Simulation summary

## β-Si3N4 (P6_3/m, hexagonal), pair made of a carbon atom occupying a nitrogen lattice site and hydrogen in an interstitial position, charge state 0, Cs symmetry
HSE06 at r2SCAN's lattice results
carbon–hydrogen bond distance in the defect center: 1.106 Å

## InGaZnO4 in the amorphous state, O atom (neighbours In at 2.07 Å (which has 6 O), In at 2.12 Å (6 O), In at 2.21 Å (6 O)), pristine, quenched model 6, 1 eV broadening, energies calibrated against the measured ZnO peak
r2SCAN with half a core hole results
remark: such values missed their lab check; a learned potential made the glass
O K-edge onset energy (σ = 0.25 Mb): 531.13 eV
O K-edge XAS centroid (528–548 eV): 538.01 eV
energy of the 1st of 2 peaks in the oxygen K-edge X-ray absorption spectrum: 533.3 eV
energy of the 2nd of 2 peaks in the O K-edge XANES: 537.2 eV

## cubic diamond (C), substitutional iridium impurity, N_defect = 1e20 cm^-3, charge state +1, free-carrier scattering omitted
HSE06 (partly with r2SCAN force constants) + T-matrix and Boltzmann transport results
remark: the same calculation in r2SCAN missed its lab check on dopants that give free carriers; from a small supercell, whose images affect the defect strongly
LTC at 300 K with the defect modelled solely by its mass difference ΔM: 521 W/(m·K)
lattice thermal conductivity at 300 K with defect scattering from force-constant changes only: 1150 W/(m·K)

## alpha-Al2O3 (R-3c, rhombohedral), pair made of a carbon atom occupying an aluminum lattice site and a chlorine atom occupying an oxygen lattice site, charge state +2
r2SCAN results
remark: such values missed their lab check
initial-state chemical shift of the oxygen 1s binding energy for one atom 4.5 Å from the centre of the defect, referenced to the perfect lattice: 1.33 eV

## InP (F-43m), Mg on In's site at the intrinsic stacking fault on (111), charge -1, relative to its site in the bulk on the polar fault's lower-energy side
PBEsol on rescaled r2SCAN geometries (VASP) results
remark: not checked against measurements; uncertain by about 0.005 eV from the potential step across the fault
site energy at 0.4 Å from the fault center toward the cation face (hexagonal stacking): 0.011 eV
relative energy of the site in a hexagonally stacked layer 3.0 Å from the fault centre towards the anion-terminated face: -0.002 eV

## amorphous In-Ga-Zn oxide (In:Ga:Zn = 4:2:3), Zn atom (bonded to 4 O; 3.16 Å from the defect) at interstitial H (charge +1; as a hydroxyl; nearest metals Zn at 2.3 Å, Zn at 2.6 Å, Zn at 2.7 Å, In at 2.8 Å and In at 2.8 Å)
HSE06 on r2SCAN geometries results
remark: such values missed their lab check; a learned potential made the glass
⁶⁷Zn quadrupole coupling constant (C_Q): 22.0 MHz

## the reaction CH2CHCH2* → CH2CCH2* + H* on Mo(111)
r2SCAN+rVV10//rev-vdW-DF2 results
remark: the same calculation in rev-vdW-DF2 missed its lab check
activation energy from the adsorbed reactant: 0.80 eV

## electron-attachment-induced fragmentation of vapor-phase PO2I into POI⁻ and neutral O
CCSD(T)//ωB97X-D3(BJ) results
remark: not checked against measurements
reaction threshold energy from thermochemistry at 0 K: 3.28 eV

## Ga-substituted anatase TiO2 with 4 Ga on the Ti sublattice and 2 vacancies on the O sublattice per 8 f.u., lowest-energy configuration found, zero stress, space group P1, axes of the ideal anatase cell with a ≤ b
r2SCAN+rVV10 results
remark: this method missed its lab check; the anatase cell is probably only metastable; the anatase cell is partly reconstructed
wavenumber of the soft transverse optical phonon polarised along a: 263 cm^-1
soft-mode frequency along the b axis: 199 cm^-1
soft-mode frequency along the c axis: 236 cm^-1
ratio of the soft-mode dielectric strength to the ionic permittivity along a: 0.17
proportion of the ionic dielectric response along b arising from the soft phonon: 0.14
soft-mode fraction of the ionic dielectric constant along c: 0.12

## fluorinated monoclinic ZrO2(-111), with 18.0 F per nm², etch step HCl(g) → Cl (on 1 Zr) + H (on 1 O) (HCl splitting its H-Cl bond, starting over Zr and O), simulation box with 1.33 nm² in-plane area
r2SCAN+rVV10 results
remark: the saddle covers only a later part of the step; the surface is metastable, as it has a lower form
zero-point vibrational energy (ZPVE) correction to the barrier height from the adsorbed state: -0.04 eV
ΔE_ZPE of the transition state vs. separated reactants: 0.01 eV

## H-terminated Si(001)-(2×1), reaction Ge2H6(g) + H* → GeH3* + GeH4(g) (exchange with a surface group; the molecule's Ge atom gives one of its own H atoms to the leaving group, and takes the surface's) at a surface Ge atom next to Ge, slab model with a 2.36 nm² lateral cell
transition-state theory on rev-vdW-DF2//r2SCAN+rVV10 results
remark: not checked against measurements
log10 of the rate coefficient in s⁻¹ for crossing the barrier out of the adsorbed state at 800 °C: 7.4

## reaction of HF(aq) with the low-k SiOCH model cluster Si(CH3)2F-OSiH3 that cleaves the Si–O bond, 3 extra explicit H2O, [etchant] = 1 M, associative pathway
DLPNO-CCSD(T)/CBS//B3LYP-D4 plus ωB97M-V/SMD solvation results
remark: this method missed its lab check; the change with temperature is unreliable
log10(k_Eyring/s⁻¹) per bond at 80 °C with 1 mol/L etchant: -0.6

## N-decorated coherent Rh(111)/Ru(0001) interface, solute coverage 1 atom per 0.75 nm², 1:1 coincidence cell, 0° rotation, Ru strained -0.6% and -0.6%
r2SCAN results
remark: not checked against measurements; an idealized interface, with no sites tried inside the Ru; the host has moments that may be an artifact; the conductor would break within itself first
free-surface segregation energy from an interstitial site in bulk Rh (negative if bound) (solute on the Ru fracture surface): -2.92 eV

## clean W(110) surface, reaction Zr(NMe2)4 → C8H23N4Zr* + H* (by C-H scission; Zr(NMe2)4 = tetrakis(dimethylamido)zirconium) at a full inhibitor layer of bis(dimethylamino)dimethylsilane (bound by SiMe2(NMe2)2 → SiC4H12N* + C2H6N*; 1.3 per nm²), 10 Pa gas pressure, 1.48 nm² cell
transition-state theory on optB88-vdW//r2SCAN+rVV10 results
remark: not checked against measurements; with estimated vibrations
activation energy for reaction out of the adsorbed state from the Arrhenius equation at 250 °C: 1.51 eV
log10 of the first-order rate constant for reaction of the adsorbed species, in s⁻¹, at 250 °C: -6.6
log10 of the reaction probability at 250 °C: -17.4

## the gas-phase dissociation GeCl4(py)⁻ (in loosely held pieces) → GeCl4⁻ + pyridine, py: pyridine
ωB97M-V//ωB97X-D3(BJ) results
remark: not checked against measurements
D(0 K): 0.33 eV

## O-deficient, Ca-doped monoclinic Hf0.5Zr0.5O2 (P21/c), 6.25% of cation sites holding Ca and 3.12% of O sites empty for charge neutrality, polar-phase (001) in-plane lattice, ε_∥ = -2%, this phase in its lowest-energy epitaxial orientation, single quasirandom Hf15Zr15Ca2O62 supercell
r2SCAN+rVV10 results
remark: not checked against measurements
min(a_pc, b_pc, c_pc): 4.944 Å
intermediate pseudo-cubic cell parameter: 5.152 Å
max(a_pc, b_pc, c_pc): 5.368 Å

## Au (Fm-3m, cubic), under (111)[-1-12] shear, all other stress components relaxed
RPBE results
remark: past the first instability in r2SCAN
τ_true(γ = 10.5%): 1.41 GPa
τ_true(γ = 14%): 1.56 GPa
τ_true(γ = 16.2%): 1.58 GPa
τ_true(γ = 17.5%): 1.58 GPa
τ_true(γ = 19.2%): 1.54 GPa
τ_true(γ = 21%): 1.46 GPa

## aqueous Si–O cleavage intermediate of Si(OH)3-OSiH3 (cluster model for SiO2) with F⁻ as the attacking species, 6 further explicit waters, etchant at 1 mol/L, associative path; at this point: adduct
ωB97M-V/SMD//B3LYP-D4 results
Si-O Wiberg bond order (bond to the leaving group): 0.51
IAO charge on the central Si atom: 1.90 e
IAO charge on the leaving O: -1.02 e
Wiberg bond index of the newly formed Si–F bond: 0.48

## a free-standing (111) film of 5 cation layers cut from polar orthorhombic (Pca21) HfO2, polar axis c, with 6 H2O taken up on each face per 45 Å² cell
r2SCAN on r2SCAN+rVV10 geometries results
remark: not checked against measurements; includes the effect of the field from its faces' net charge
slab energy in excess of the bulk crystal and free H2O at 0 K, divided by the total area of both surfaces: -0.634 J m-2
total energy referenced to the bulk monoclinic (P21/c) crystal and isolated H2O molecules at T = 0 K: -116.1 meV per cation

## β-ZrF4(-111), ligand transfer F* + HCl → Cl* + HF, which hands Cl to a top Zr atom (originally bonded to 6 F), 1.80 nm² cell
r2SCAN+rVV10 results
q_Bader(Zr, reacting atom) at the TS: 2.87 e
q_Bader(F, reacting atom) at the TS: -0.69 e
q_Bader(H, reacting atom) at the TS: 0.55 e
q_Bader(Cl, reacting atom) at the TS: -0.52 e

## Ir (Fm-3m, cubic), freestanding 4-nm-thick (111)-oriented thin film, 18 monolayers
RPBE on rescaled r2SCAN geometries results
remark: a lower magnetic state may have been missed
density of states at the Fermi level: 1.06 states/(eV atom)

## AlSb (F-43m), As on Sb's site, neutral
HSE06 results
isotropic on-site force constant of As: 9.4 eV/Å²

## CHOH(ads) on CoAl(110) with Al/Co termination
optB88-vdW//rev-vdW-DF2 results
remark: the same calculation in rev-vdW-DF2 missed its lab check; some starts fell apart, so it may be short-lived
energy of formation from CH4(g), H2O(g) and H2(g): 1.25 eV

## zinc-blende GaAs (F-43m), N on As's site next to a vacancy of As, charge -1, C1 symmetry, local vibrational mode: the highest of 3
r2SCAN results
mode kinetic energy fraction on the defect N: 0.94
fraction of the mode's kinetic energy on a Ga atom 2.05 Å from the defect's N atom: 0.02
displacement angle θ relative to ⟨110⟩ (defect N): 15 °